Calculated properties

Calculations on Ge on Zr's site in monoclinic ZrO2 [P21/c] (neutral, 1e20 defects/cm³) with HSE06 (partly with r²SCAN force constants) + T-matrix and Boltzmann transport (remark: the same calculation in r2SCAN missed its lab check; the host's anharmonic force constants fit less well than usual) yield an average mass-only phonon-defect scattering rate at 1.5 THz of 0.020 ns⁻¹, an average mass-only phonon-defect scattering rate at 2 THz of 0.065 ns⁻¹, an average mass-only phonon-defect scattering rate at 3 THz of 0.46 ns⁻¹, an average mass-only phonon-defect scattering rate at 4 THz of 1.7 ns⁻¹, an average mass-only phonon-defect scattering rate at 6 THz of 5.8 ns⁻¹ and an average mass-only phonon-defect scattering rate at 8 THz of 6.0 ns⁻¹.
With r²SCAN, we obtain for interstitial vanadium diffusion in α-quartz GeO2 (path: the lowest for long-range travel along one line, charge +2) (remark: a rival form or path lies close; the supercell may bias an open shell's anisotropy; not checked against measurements) a slope of migration energy vs. tensile biaxial strain in the (001) plane of 8 meV/%, a min. dE_m/dε over orientations (uniaxial stress ∥ [100], tensile ε > 0) of -29 meV/% and a highest change in migration barrier per unit tensile strain over all orientations, uniaxial stress along [100] of 37 meV/%.
With HSE, we obtain for a Ge substitutional on Ti (Ge_Ti) in tetragonal BaTiO3 [P4mm] (remark: the perfect host is probably unstable at 0 K; the host's gap is unsure) a (0/+1) thermodynamic transition level above the valence band edge of 0.51 eV and a (0/+1) thermodynamic transition level below the conduction band edge of 2.84 eV.
With collision-limit rate theory on ωB97M-V//ωB97X-D3(BJ), we obtain for the gas-phase proton-transfer ligand exchange between CuI and (CH3)2NNH2 forming Cu(CH3N(CH3)NH) + HI (remark: this method missed its lab check on rates; no saddle was found, and the real rate may be far lower; the pair may be trapped as a complex) a log10 rate constant (upper bound, cm3 molecule-1 s-1, 100 °C, high-P limit) of -33.1, a log10 rate constant (upper bound, cm3 molecule-1 s-1, 200 °C, high-P limit) of -28.1, a log10 rate constant (upper bound, cm3 molecule-1 s-1, 300 °C, high-P limit) of -24.9 and a log10 rate constant (upper bound, cm3 molecule-1 s-1, 400 °C, high-P limit) of -22.7.
Calculations on an ordered monolayer of the phosphonic acid C18H39O3P (R-PO(OH)2 → RPO3H* + ½ H2, R = octadecyl) on bare Co(0001) (4.76 molecules per nm², 1 per cell) with rev-vdW-DF2 yield a N_gauche in the tails of 0 per cell, an average number of bonds formed with the substrate of 3 per molecule and a mean bond length between adsorbate O and surface Co of 2.14 angstrom.
Calculations on a substitutional Ru impurity (Ru_C) in diamond (C) (charge -1, spin 1/2, about C3v symmetry, nucleus: Ru with 12 C at 1.81 to 2.58 Å, part of the defect and with the most spin) with r²SCAN on HSE06 geometries yield a net unpaired spin inside the atomic Voronoi polyhedron of 0.264 electrons.
Calculations on gaseous RuCpEt (name: (cyclopentadienyl)(ethyl)ruthenium) with binary-encounter-Bethe (BEB) theory on G0W0 levels//ωB97X-D3(BJ) (remark: not checked against measurements) yield a σ_ion (total, electron impact, 8 eV) of 0.499 Å², a σ_ion (total, electron impact, 10 eV) of 1.96 Å², a σ_ion (total, electron impact, 12 eV) of 3.79 Å², a σ_ion (total, electron impact, 15 eV) of 6.97 Å², a σ_ion (total, electron impact, 20 eV) of 12.6 Å² and a σ_ion (total, electron impact, 30 eV) of 20.2 Å².
Calculations on a surface O atom (bonded to H and 2 Ga; donating an H bond to Cl; 0.9 Å above the adsorbate-free surface's top heavy atom) beside reacted HCl (split into Cl (on Ga) and H (on O)) on bare β-Ga2O3(010) (coverage 0.73 per nm²) with r²SCAN on r²SCAN+rVV10 geometries (remark: the surface is metastable, as it has a lower form; other products may be lower) yield a ground-state partial charge on O from Bader analysis of -1.29 e and an atoms-in-molecules (AIM) charge on O with the core vacancy present and its charge counted of -0.83 e.
Calculations on the band of the bend of CH bonded to two C and Hf (the 2nd highest in wavenumber of 6 such; one mode per cell) at the reacting site after the step O-H* + (O)2Hf(C5H5)(NMe2)* → (O)3Hf(C5H5)* + HNMe2 (earlier: HfCp(NMe2)3 binds at O-H and loses NMe2 as HNMe2, then the grafted group loses NMe2 as HNMe2 to another O-H) on amorphous SiO2 surface with 4.1 OH groups per nm² (in-plane cell area of 1.5 nm²) with rev-vdW-DF2 (remark: not checked against measurements; one small patch, and a learned potential made the glass; the product may have lower forms) yield an absolute IR intensity A per cell (E-field perpendicular to the surface) of 0.1 km/mol.
With HSE, we obtain for oxygen vacancy near the Al2SiO5/GaN(0001) interface (d = 3.7 Å into a-Al2SiO5 from interface 2 (GaN N face (000-1) / Al2SiO5), site bonded to 1×Al + 1×Si) (remark: one site in one model; a metastable level; includes a wider rearrangement of the stack; not converged with the cell's size; this method missed its lab check) an E(+1/0) − E_V, with E_V of GaN of 2.73 eV, a distance below the GaN CBM of the Fermi level at which charge states +1 and 0 have equal formation energy of 0.48 eV, a +1/0 trap level above the valence band edge of amorphous Al2SiO5 of 3.63 eV and an E_c − E(+1/0), amorphous Al2SiO5 of 2.09 eV.
Calculations on the reaction Si2H6* → 2 SiH3* on Si-terminated IrSi(011) (axes b < a < c) precovered with 4.4 PF3 per nm² (in-plane cell area 1.57 nm²) with optB88-vdW//rev-vdW-DF2 (remark: not checked against measurements; an adsorbed state may be short-lived) yield an energy of reaction with all species adsorbed separately of -0.52 eV.
Calculations on an individual Pt adatom on Mo(110) at +1.5% (tensile) in-plane biaxial strain with transition-state theory on PBEsol with r²SCAN+rVV10's prefactor (remark: not checked against measurements) yield a hop frequency per pathway in the easiest direction at 25 °C of 150 s⁻¹, a hop frequency per pathway in the easiest direction at 100 °C of 14000 s⁻¹, a hop frequency per pathway in the easiest direction at 250 °C of 2.5e+06 s⁻¹ and a hop frequency per pathway in the easiest direction at 400 °C of 4.4e+07 s⁻¹.
Calculations on RhAl [Pm-3m] (shear plane (110), shear direction [1-11], remaining stresses zero) with GGA-PBEsol (remark: not checked against measurements) yield an engineering shear strain γ_m corresponding to the stress maximum of 28 %.
With r²SCAN, we obtain for Sn migration by the vacancy mechanism in IrAl [Pm-3m] (starting from Sn on Ir's site and a vacancy of Ir, whose lowest pair has Sn moved to Al's site) (remark: this method missed its lab check; the ideal crystal is unstable in this method; may not be converged with the cell's size) an extrinsic diffusion activation energy (fixed vacancy concentration) of 3.99 eV.
With r²SCAN, we obtain for an In atom (neighbours O at 2.18, 2.18, 2.19, 2.21, 2.28 and 2.36 Å; nearest metal In at 3.17 Å) in amorphous In-Ga-Zn oxide (In:Ga:Zn = 5:1:3) (defect-free, quenched sample 6) (remark: not checked against measurements; a learned potential made the glass) a ΔE_B(In 1s, initial state) with respect to the pristine-film In average of 0.16 eV.
Calculations on the wet chemical oxidation of the In-P bond in InP (cluster model In(OH)2(H2O)-PH2) by aqueous H2O2 (stepwise oxidation mechanism, +1 explicit H2O, 1 M etchant) with LC-ωPBE-D3(BJ)/SMD//B3LYP-D4 (remark: this method missed its lab check; in ωB97M-V/SMD it lies below a neighboring minimum, so is no barrier from that side; includes the metal's uptake of water; the metal may hold too few waters) yield a Gibbs energy ΔG of transition state 3 (involving 2 hydrogen transfers) at 25 °C referenced to the reactants at infinite separation of -306.6 kJ mol⁻¹.
With harmonic transition-state theory on r²SCAN+rVV10//rev-vdW-DF2, we obtain for the SiH3SiH2–H bond-breaking step Si2H6* → SiH3SiH2* + H* on Si-terminated Mo3Si(110) with 3.0 CO nm⁻² preadsorbed (in-plane cell area 1.35 nm²) (remark: the same calculation in rev-vdW-DF2 missed its lab check on clean surfaces' barriers; an adsorbate has partly split; the saddle has no imaginary mode on a rigid slab) a log10 k_fwd (s⁻¹) at 200 °C of 12.7, a log10 k_fwd (s⁻¹) at 300 °C of 12.7, a log10 k_fwd (s⁻¹) at 400 °C of 12.7 and a common logarithm of the rate constant of the back reaction in s⁻¹ per site, at 300 °C and unit coverages of 8.9.
With PBEsol ΔSCF on HSE06+D3(BJ) geometries, we obtain for an O atom (bonded to 3 Hf at 2.02 to 2.21 Å; 2.2 Å from the defect's centre; 4.1 Å into the amorphous HfO2 from the interface) at an O vacancy (charge +2; 3.1 Å into the amorphous HfO2 from the interface) in a stack of single-layer MoS2 with an amorphous HfO2 overlayer (remark: atoms' shifts narrowly missed their lab check; one small model of the interface) an E_B(O 1s, with defect) − E_B(O 1s, same atom without defect) of 0.78 eV, an O 1s binding-energy shift excluding final-state screening, vs. the same atom with no defect of 0.87 eV and a final-state contribution to the O 1s core-level shift relative to the same atom without the defect of -0.09 eV.
With PBEsol on r²SCAN+rVV10 geometries, we obtain for an MFM capacitor at V = 0 (film: Pca21 ZrO2 (001), both electrodes: W (110)) (8 cation planes thick, bcc W strained to fit the film, abrupt single-domain model, polarization counted from cubic fluorite, with 1/2 O removed and 1/2 N added for each outermost cation at its top interface) (remark: not checked against measurements; such voltages were far off in lab checks, mostly with the wrong sign) a top-minus-bottom electron barrier asymmetry at D = 0, expressed as a voltage of -0.28 V.
With PBEsol with a finer k-mesh on r²SCAN+rVV10 geometries, we obtain for a metal-ferroelectric-metal stack of (001)-oriented P4mm PbZr0.5Ti0.5O3 and Pd(001) electrodes at zero bias (film of 17 cation planes with (Zr,Ti)O2 termination, ordered alloy, fcc Pd strained to match the film, sharp interfaces with a single domain) (remark: the same calculation in HSE06 missed its lab check; sensitive to spin) a Schottky barrier for electrons Φ_Bn (P away from the contact) of 1.47 eV, an electron Schottky barrier height with polarization pointing toward the interface of 0.35 eV, a hole barrier height for polarization directed away from the interface of 0.93 eV and a Schottky barrier for holes Φ_Bp (P toward the contact) of 2.06 eV.
With r²SCAN+rVV10//rev-vdW-DF2, we obtain for the reaction CN* → C* + N* on Al-terminated NiAl(100) (remark: the same calculation in rev-vdW-DF2 missed its lab check) an activation energy from the adsorbed reactant of 1.72 eV.
With ωB97X-D3(BJ), we obtain for the first-order saddle point along the gas-phase abstraction path from WO2Cl2 + GeH3 to WO2Cl + GeH3Cl (S = 1/2 pathway) a magnitude of ν_imag of 186 cm-1, a W–Ge bond length (additional bond between the reactants) of 2.90 angstrom, a Mayer bond order of the additional W–Ge bond between the two reactants of 0.36, a net Hirshfeld charge on the first reactant moiety of -0.28 e and a net spin population on the first reactant fragment of 0.81.
Calculations on wurtzite-structure ZnS with 41.7% of its cation sites occupied by Mg (σ = 0, monodomain, single SQS configuration, Zn28Mg20S48) with LDA (remark: not checked against measurements) yield a stress-form piezoelectric constant (e33) of 0.42 C/m2, a stress-form piezoelectric constant (e31) of -0.23 C/m2, a stress-form piezoelectric constant (e15) of -0.17 C/m2 and an e31,f piezoelectric coefficient of a substrate-clamped film of -0.40 C/m2.
Calculations on Pd on Si's site next to interstitial H in diamond cubic Si [Fd-3m] (in its lowest form at each charge) with r²SCAN (remark: the spin is unsure) yield a min eig(P_ij), elastic dipole tensor, q = -1, E_F − E_VBM = 0 (positive for expansion) of -10.0 eV, an intermediate principal double-force moment of the defect (elastic dipole, positive = expansive), charge -1, Fermi level at the top of the valence band of 3.5 eV and a highest elastic dipole principal value for the defect with charge -1, Fermi level at the top of the valence band (expansion positive) of 7.2 eV.